Calculated properties

Q: What does DFT (r2SCAN) give for an H atom (of a hydroxyl; nearest O at 0.978 and 2.04 Å; its O has Ga at 2.07 Å (which has 5 O), In at 2.24 Å (6 O), In at 2.26 Å (6 O)) at interstitial H (charge +1; as a hydroxyl; nearest metals In at 2.4 Å, Ga at 2.5 Å, In at 2.6 Å, Ga at 3.0 Å and Ga at 3.4 Å) in amorphous oxide of In and Ga in the atomic ratio 1:5 (remark: such values missed their lab check, which had only other elements; a learned potential made the glass)?
A: The C_Q (e²qQ/h) of ²H is 0.259 MHz and the electric field gradient asymmetry parameter is 0.04.

Q: What does HSE06 on r²SCAN geometries give for an H atom (of a hydroxyl; nearest O at 1.001 and 1.63 Å; its O has Zn at 2.06 Å (which has 4 O), Zn at 2.11 Å (4 O), In at 2.25 Å (6 O)) at interstitial H (charge +1; as a hydroxyl; nearest metals Zn at 2.4 Å, Zn at 2.5 Å, In at 2.5 Å, Zn at 2.5 Å and Ga at 2.6 Å) in amorphous indium gallium zinc oxide with an atomic ratio of In:Ga:Zn = 5:1:6 (remark: such values missed their lab check, which had only other elements; a learned potential made the glass)?
A: The C_Q (e²qQ/h) of ²H is 0.189 MHz and the electric field gradient asymmetry parameter is 0.07.

Task: estimate the LAK on r²SCAN geometries result for an H atom (neighbours In at 1.81 Å (which has 4 O), In at 2.02 Å (5 O); nearest O at 2.61 and 2.71 Å) at interstitial H (charge -1; as H on metal; nearest metals In at 1.8 Å, In at 2.0 Å, Ga at 3.0 Å, Ga at 3.0 Å and In at 3.1 Å) in a-InGaZnO4 (remark: such values missed their lab check, which had only other elements; a learned potential made the glass; usually not the lowest form at this charge; includes a lasting rearrangement of the glass).
Answer: C_Q (e²qQ/h) of ²H 0.058 MHz and electric field gradient asymmetry parameter 0.35

Task: estimate the DFT (r2SCAN) result for an H atom (neighbours In at 1.78 Å (which has 5 O), In at 2.36 Å (5 O); nearest O at 2.54 and 2.67 Å) at an O vacancy holding one H (charge -1; as H on metal; the missing O was bonded to 3 In and 1 Ga; nearest metals Ga at 1.3 Å, In at 1.7 Å, In at 2.6 Å, In at 2.6 Å and In at 3.7 Å) in amorphous oxide of In and Ga in the atomic ratio 3:1 (remark: such values missed their lab check, which had only other elements; a learned potential made the glass; metals trap two of the electrons, and in HSE06 such forms are almost never as stable as charge +1).
Answer: C_Q (e²qQ/h) of ²H 0.056 MHz and electric field gradient asymmetry parameter 0.09

Q: What does DFT (r2SCAN) give for an H atom (neighbours Ga at 1.64 Å (which has 3 O), Ga at 1.86 Å (4 O), Zn at 2.18 Å (4 O); nearest O at 2.49 and 2.55 Å) at an O vacancy holding two H (charge +2; as one H on metal and a hydroxyl; the missing O was bonded to 2 Ga and 1 Zn; nearest metals Ga at 1.8 Å, Ga at 1.9 Å, Zn at 2.1 Å, Ga at 2.5 Å and Ga at 3.7 Å) in amorphous indium gallium zinc oxide with an atomic ratio of In:Ga:Zn = 2:1:1 (remark: such values missed their lab check, which had only other elements; a learned potential made the glass)?
A: The C_Q (e²qQ/h) of ²H is 0.083 MHz and the electric field gradient asymmetry parameter is 0.16.

Task: estimate the LAK on r²SCAN geometries result for an H atom (neighbours Ga at 1.63 Å (which has 3 O), Zn at 1.74 Å (3 O); nearest O at 2.73 and 2.82 Å) at an O vacancy holding one H (charge +1; as H on metal; the missing O was bonded to 1 Ga and 2 Zn; nearest metals Ga at 1.8 Å, Zn at 1.9 Å, Zn at 2.3 Å, Zn at 2.6 Å and Ga at 3.3 Å) in amorphous indium gallium zinc oxide with an atomic ratio of In:Ga:Zn = 1:3:6 (remark: such values missed their lab check, which had only other elements; a learned potential made the glass).
Answer: C_Q (e²qQ/h) of ²H 0.079 MHz and electric field gradient asymmetry parameter 0.37

Task: estimate the LAK on r²SCAN geometries result for an H atom (of a hydroxyl; nearest O at 0.972 and 2.25 Å; its O has Zn at 2.02 Å (which has 4 O), Zn at 2.04 Å (4 O), Zn at 2.20 Å (5 O)) at interstitial H (charge +1; as a hydroxyl; nearest metals Zn at 2.4 Å, Zn at 2.4 Å, Zn at 2.6 Å, Zn at 2.7 Å and Zn at 2.7 Å) in amorphous oxide of In and Zn in the atomic ratio 1:5 (remark: such values missed their lab check, which had only other elements; a learned potential made the glass).
Answer: C_Q (e²qQ/h) of ²H 0.279 MHz and electric field gradient asymmetry parameter 0.04

Q: What does LAK on r²SCAN geometries give for an H atom (neighbours Ga at 1.64 Å (which has 4 O), Ga at 1.79 Å (4 O); nearest O at 2.51 and 2.60 Å) at an O vacancy holding two H (charge +2; as one H on metal and a hydroxyl; the missing O was bonded to 3 Ga; nearest metals Ga at 1.8 Å, Ga at 1.8 Å, Ga at 2.6 Å, Ga at 3.1 Å and Ga at 3.5 Å) in a-Ga2O3 (remark: such values missed their lab check, which had only other elements; a learned potential made the glass)?
A: The C_Q (e²qQ/h) of ²H is 0.089 MHz and the electric field gradient asymmetry parameter is 0.17.

Q: What does HSE06 on r²SCAN geometries give for an H atom (neighbours In at 1.77 Å (which has 4 O), Zn at 1.93 Å (4 O); nearest O at 2.43 and 2.78 Å) at an O vacancy holding one H (charge +1; as H on metal; the missing O was bonded to 2 In and 1 Zn; nearest metals In at 1.9 Å, Zn at 2.3 Å, In at 2.6 Å, Ga at 2.9 Å and Ga at 3.3 Å) in amorphous In-Ga-Zn oxide (In:Ga:Zn = 3:2:1) (remark: such values missed their lab check, which had only other elements; a learned potential made the glass; includes a lasting rearrangement of the glass)?
A: The C_Q (e²qQ/h) of ²H is 0.071 MHz and the electric field gradient asymmetry parameter is 0.12.

Task: estimate the DFT (r2SCAN) result for an H atom (of a hydroxyl; nearest O at 0.999 and 1.62 Å; its O has In at 2.20 Å (which has 6 O), In at 2.20 Å (4 O), In at 2.25 Å (6 O)) at an O vacancy holding two H (charge +2; as one H on metal and a hydroxyl; the missing O was bonded to 2 In, 1 Ga and 1 Zn; nearest metals In at 2.0 Å, In at 2.2 Å, Ga at 2.2 Å, Zn at 2.9 Å and Ga at 3.4 Å) in amorphous indium gallium zinc oxide with an atomic ratio of In:Ga:Zn = 3:1:2 (remark: such values missed their lab check, which had only other elements; a learned potential made the glass).
Answer: C_Q (e²qQ/h) of ²H 0.192 MHz and electric field gradient asymmetry parameter 0.06

Task: estimate the LAK on r²SCAN geometries result for an H atom (of a hydroxyl; nearest O at 0.987 and 1.69 Å; its O has Ga at 1.87 Å (which has 4 O), Zn at 1.98 Å (4 O)) at interstitial H (charge +1; as a hydroxyl; nearest metals Zn at 2.4 Å, Ga at 2.4 Å, In at 2.4 Å, Ga at 2.8 Å and In at 2.8 Å) in amorphous indium gallium zinc oxide with an atomic ratio of In:Ga:Zn = 1:2:1 (remark: such values missed their lab check, which had only other elements; a learned potential made the glass).
Answer: C_Q (e²qQ/h) of ²H 0.217 MHz and electric field gradient asymmetry parameter 0.12

Q: What does LAK on r²SCAN geometries give for an H atom (of a hydroxyl; nearest O at 0.981 and 1.81 Å; its O has Zn at 2.01 Å (which has 5 O), In at 2.25 Å (4 O)) at interstitial H (charge -1; as a hydroxyl; nearest metals Zn at 2.4 Å, Zn at 2.4 Å, Zn at 2.6 Å, In at 2.9 Å and In at 3.0 Å) in amorphous indium gallium zinc oxide with an atomic ratio of In:Ga:Zn = 2:1:2 (remark: such values missed their lab check, which had only other elements; a learned potential made the glass; it may ionize in a larger cell; metals trap two of the electrons, and in HSE06 such forms are almost never as stable as charge +1; includes a lasting rearrangement of the glass)?
A: The C_Q (e²qQ/h) of ²H is 0.244 MHz and the electric field gradient asymmetry parameter is 0.08.

Q: What does HSE06 on r²SCAN geometries give for an H atom (neighbours Ga at 1.69 Å (which has 4 O), In at 1.93 Å (5 O); nearest O at 2.55 and 2.64 Å) at an O vacancy holding one H (charge -1; as H on metal; the missing O was bonded to 1 In and 2 Ga; nearest metals Ga at 2.0 Å, In at 2.1 Å, Ga at 2.2 Å, Ga at 2.6 Å and Ga at 3.4 Å) in amorphous indium gallium zinc oxide with an atomic ratio of In:Ga:Zn = 2:3:1 (remark: such values missed their lab check, which had only other elements; a learned potential made the glass; it may ionize in a larger cell; metals trap two of the electrons, and in HSE06 such forms are almost never as stable as charge +1)?
A: The C_Q (e²qQ/h) of ²H is 0.073 MHz and the electric field gradient asymmetry parameter is 0.19.

Q: What does DFT (r2SCAN) give for an H atom (of a hydroxyl; nearest O at 0.973 and 2.40 Å; its O has Zn at 2.02 Å (which has 4 O), Zn at 2.08 Å (4 O), Zn at 2.15 Å (4 O)) at interstitial H (charge -1; as a hydroxyl; nearest metals Zn at 2.4 Å, Zn at 2.4 Å, Zn at 2.4 Å, Ga at 2.9 Å and Zn at 2.9 Å) in amorphous oxide of Ga and Zn in the atomic ratio 1:5 (remark: such values missed their lab check, which had only other elements; a learned potential made the glass; metals trap two of the electrons, and in HSE06 such forms are almost never as stable as charge +1)?
A: The C_Q (e²qQ/h) of ²H is 0.278 MHz and the electric field gradient asymmetry parameter is 0.01.

Q: What does DFT (r2SCAN) give for an H atom (neighbours In at 1.73 Å (which has 3 O), In at 2.26 Å (5 O); nearest O at 2.44 and 3.11 Å) at an O vacancy holding two H (charge 0; as two H on metals; the missing O was bonded to 4 In; nearest metals In at 2.1 Å, In at 2.2 Å, In at 2.6 Å, In at 2.6 Å and In at 3.3 Å) in amorphous indium gallium zinc oxide with an atomic ratio of In:Ga:Zn = 4:2:3 (remark: such values missed their lab check, which had only other elements; a learned potential made the glass)?
A: The C_Q (e²qQ/h) of ²H is 0.064 MHz and the electric field gradient asymmetry parameter is 0.15.

Task: estimate the DFT (r2SCAN) result for an H atom (of a hydroxyl; nearest O at 0.983 and 1.85 Å; its O has Zn at 1.93 Å (which has 4 O), Zn at 2.06 Å (3 O), In at 2.34 Å (6 O)) at interstitial H (charge -1; as a hydroxyl; nearest metals Zn at 2.2 Å, Zn at 2.4 Å, Zn at 2.4 Å, In at 2.6 Å and Zn at 2.7 Å) in amorphous oxide of In and Zn in the atomic ratio 1:3 (remark: such values missed their lab check, which had only other elements; a learned potential made the glass; it may ionize in a larger cell; metals trap two of the electrons, and in HSE06 such forms are almost never as stable as charge +1; includes a lasting rearrangement of the glass).
Answer: C_Q (e²qQ/h) of ²H 0.235 MHz and electric field gradient asymmetry parameter 0.08

Q: What does DFT (r2SCAN) give for an H atom (neighbours Ga at 1.79 Å (which has 3 O), In at 1.79 Å (5 O); nearest O at 2.50 and 2.50 Å) at an O vacancy holding one H (charge -1; as H on metal; the missing O was bonded to 2 In and 1 Ga; nearest metals Ga at 1.5 Å, In at 2.0 Å, In at 2.4 Å, Ga at 3.0 Å and Ga at 3.4 Å) in amorphous oxide of In and Ga in the atomic ratio 1:2 (remark: such values missed their lab check, which had only other elements; a learned potential made the glass; metals trap two of the electrons, and in HSE06 such forms are almost never as stable as charge +1)?
A: The C_Q (e²qQ/h) of ²H is 0.083 MHz and the electric field gradient asymmetry parameter is 0.03.

Task: estimate the DFT (r2SCAN) result for an H atom (neighbours Ga at 1.70 Å (which has 3 O), Ga at 1.76 Å (3 O); nearest O at 2.60 and 2.73 Å) at an O vacancy holding one H (charge +1; as H on metal; the missing O was bonded to 2 Ga and 1 Zn; nearest metals Ga at 1.8 Å, Ga at 2.1 Å, Ga at 3.2 Å, Zn at 3.4 Å and Zn at 3.4 Å) in amorphous indium gallium zinc oxide with an atomic ratio of In:Ga:Zn = 1:1:2 (remark: such values missed their lab check, which had only other elements; a learned potential made the glass; includes a lasting rearrangement of the glass).
Answer: C_Q (e²qQ/h) of ²H 0.073 MHz and electric field gradient asymmetry parameter 0.25

Q: What does HSE06 on r²SCAN geometries give for an H atom (neighbours Ga at 1.81 Å (which has 5 O), In at 1.83 Å (4 O); nearest O at 2.46 and 2.52 Å) at interstitial H (charge -1; as H on metal; nearest metals Ga at 1.8 Å, In at 1.8 Å, In at 2.9 Å, Ga at 3.0 Å and Ga at 3.3 Å) in amorphous oxide of In and Ga in the atomic ratio 2:1 (remark: such values missed their lab check, which had only other elements; a learned potential made the glass; usually not the lowest form at this charge)?
A: The C_Q (e²qQ/h) of ²H is 0.070 MHz and the electric field gradient asymmetry parameter is 0.17.

Task: estimate the DFT (r2SCAN) result for an H atom (neighbours Zn at 1.83 Å (which has 3 O), Ga at 1.85 Å (4 O), Zn at 1.87 Å (3 O); nearest O at 2.40 and 2.70 Å) at an O vacancy holding two H (charge +2; as one H on metal and a hydroxyl; the missing O was bonded to 1 Ga and 3 Zn; nearest metals Ga at 1.9 Å, Zn at 1.9 Å, Zn at 2.1 Å, Zn at 2.8 Å and Zn at 3.3 Å) in amorphous Ga-Zn oxide (Ga:Zn = 1:2) (remark: such values missed their lab check, which had only other elements; a learned potential made the glass).
Answer: C_Q (e²qQ/h) of ²H 0.030 MHz and electric field gradient asymmetry parameter 0.80

Task: estimate the DFT (r2SCAN) result for an H atom (neighbours Ga at 1.58 Å (which has 3 O), In at 2.11 Å (3 O); nearest O at 2.58 and 2.68 Å) at an O vacancy holding one H (charge -1; as H on metal; the missing O was bonded to 2 In and 1 Ga; nearest metals Ga at 1.7 Å, In at 2.3 Å, In at 2.4 Å, Ga at 3.1 Å and In at 3.2 Å) in amorphous In-Ga oxide (In:Ga = 1:1) (remark: such values missed their lab check, which had only other elements; a learned potential made the glass; metals trap two of the electrons, and in HSE06 such forms are almost never as stable as charge +1).
Answer: C_Q (e²qQ/h) of ²H 0.077 MHz and electric field gradient asymmetry parameter 0.15

Q: What does DFT (r2SCAN) give for an H atom (neighbours Zn at 1.57 Å (which has 3 O); nearest O at 2.73 and 2.95 Å) at an O vacancy holding one H (charge -1; as H on metal; the missing O was bonded to 1 In, 1 Ga and 1 Zn; nearest metals Zn at 1.8 Å, In at 2.3 Å, Ga at 2.8 Å, Zn at 3.2 Å and Ga at 3.5 Å) in amorphous indium gallium zinc oxide with an atomic ratio of In:Ga:Zn = 1:3:2 (remark: such values missed their lab check, which had only other elements; a learned potential made the glass; metals trap two of the electrons, and in HSE06 such forms are almost never as stable as charge +1; includes a lasting rearrangement of the glass)?
A: The C_Q (e²qQ/h) of ²H is 0.065 MHz and the electric field gradient asymmetry parameter is 0.10.